1. Au3 In2 Sb5 (No. 160): MS-PBEl (remark: doubtful: it includes the strain energy of another functional's geometry) formation energy 0.03 eV per atom